Computed values

Within r2SCAN+rVV10, the reaction Sn-O + H2O → Sn-OH + H-O of one molecule with one Sn-O bond in amorphous SnO2 (at one 1.93 Å bond picked for a low transition state, with the attacked Sn bonded to 5 O, and the leaving O to 2 Sn at an angle of 128° to the bond, with the molecule beside it, before it reacts) (remark: a learned potential made the glass) is found to have an interatomic distance from the attacked Sn center to the leaving-group O of 2.00 Å, a Sn(attacked)–O(molecule) distance of 2.11 Å, a r(O_mol···H_transferred) of 1.03 Å and an O(leaving)–H(transferred) distance of 1.50 Å.
Within r2SCAN+rVV10, the reaction Sn-O + HF → Sn-F + H-O of one molecule with one Sn-O bond in amorphous phase of ZnSnO₃ (in the transition state of attack at Sn bonded to 6 O, leaving O bonded to 3 Sn at 109° and 144° to the reacting bond, a single 2.05 Å bond selected for low TS energy) (remark: a learned potential made the glass; the attacked bond doesn't fully break) is found to have an interatomic distance from the attacked Sn center to the leaving-group O of 2.16 Å, a Sn(attacked)–F(molecule) distance of 2.74 Å, a r(F_mol···H_transferred) of 1.27 Å and an O(leaving)–H(transferred) distance of 1.12 Å.